Simulation summary

According to DFT-PBEsol, wurtzite GaN alloyed with Y at 16.7% of the cation sites (stress-free, one quasi-random Ga40Y8N48 cell, uniform polarization reversal through the layered hexagonal structure) has a ½ΔP on switching, c-axis component of 120.4 μC cm⁻². At the DFT-PBEsol level, wurtzite GaN with B on 4.17% of the cation sites ((0001) film at +2% biaxial strain, one quasi-random Ga46B2N48 cell, uniform polarization reversal through the layered hexagonal structure) shows a ½ΔP on switching, c-axis component of 128.8 μC cm⁻². At the DFT (r2SCAN) level, wurtzite GaN alloyed with Sc at 58.3% of the cation sites (stress-free, one quasi-random Sc28Ga20N48 cell, uniform polarization reversal through the layered hexagonal structure) shows a ½ΔP on switching, c-axis component of 84.4 μC cm⁻². According to DFT-PBEsol, wurtzite Al$_{0.75}$Sc$_{0.25}$N alloyed with Y at 2.08% of the cation sites (stress-free, one quasi-random Al35Sc12YN48 cell, uniform polarization reversal through the layered hexagonal structure) has a ½ΔP on switching, c-axis component of 114.6 μC cm⁻². According to DFT (r2SCAN), wurtzite Al0.67Sc0.33N with Ga on 8.33% of the cation sites ((0001) film at +2% biaxial strain, one quasi-random Al28Sc16Ga4N48 cell, uniform polarization reversal through the layered hexagonal structure) has a ½ΔP on switching, c-axis component of 98.3 μC cm⁻². At the r2SCAN+rVV10 level, wurtzite Ga$_{0.75}$Sc$_{0.25}$N alloyed with Gd at 8.33% of the cation sites (stress-free, one quasi-random Ga32Sc12Gd4N48 cell, uniform polarization reversal through the layered hexagonal structure) shows a ½ΔP on switching, c-axis component of 113.3 μC cm⁻², an average anion displacement during polarization switching, measured against the cations of 1.174 Å and a mean effective charge of an anion over its switching displacement of -3.01 e. At the DFT-PBEsol level, wurtzite AlN alloyed with Sc at 33.3% of the cation sites ((0001) film at +2% biaxial strain, one quasi-random Al32Sc16N48 cell, uniform polarization reversal through the layered hexagonal structure) shows a ½ΔP on switching, c-axis component of 91.0 μC cm⁻². At the r2SCAN+rVV10 level, wurtzite Al$_{0.67}$Sc$_{0.33}$N alloyed with Ga at 16.7% of the cation sites ((0001) film at -3% biaxial strain, one quasi-random Al24Sc16Ga8N48 cell, uniform polarization reversal through the layered hexagonal structure) shows a ½ΔP on switching, c-axis component of 130.3 μC cm⁻², an average anion displacement during polarization switching, measured against the cations of 1.272 Å and a mean effective charge of an anion over its switching displacement of -2.90 e. At the r2SCAN+rVV10 level, wurtzite AlN alloyed with Gd at 8.33% of the cation sites ((0001) film at -3% biaxial strain, one quasi-random Al44Gd4N48 cell, uniform polarization reversal through the layered hexagonal structure) shows a ½ΔP on switching, c-axis component of 142.4 μC cm⁻², an average anion displacement during polarization switching, measured against the cations of 1.289 Å and a mean effective charge of an anion over its switching displacement of -2.90 e. At the DFT (r2SCAN) level, polar orthorhombic HfO$_{2}$ (space group Pca2_1) with compensating V_O on 1.56% of O sites and Y on 6.25% of cation sites, the dopants filling adjacent cation planes normal to the b axis in turn (stress-free, Hf30Y2O63 cell, uniform polarization reversal through the tetragonal structure) shows a ½ΔP on switching, c-axis component of 47.4 μC cm⁻². According to DFT-PBEsol, polar orthorhombic (Pca21) Hf$_{0.5}$Zr$_{0.5}$O$_{2}$ ((001) film at +3% biaxial strain, one quasi-random Hf16Zr16O64 cell, uniform polarization reversal through the tetragonal structure) (remark: not checked against measurements; the tetragonal structure is no minimum here, so the path may pass by others) has a ½ΔP on switching, c-axis component of 41.8 μC cm⁻². At the DFT (r2SCAN) level, wurtzite GaN alloyed with Sc at 8.33% of the cation sites ((0001) film at -1% biaxial strain, one quasi-random Ga44Sc4N48 cell, uniform polarization reversal through the layered hexagonal structure) shows a ½ΔP on switching, c-axis component of 133.9 μC cm⁻².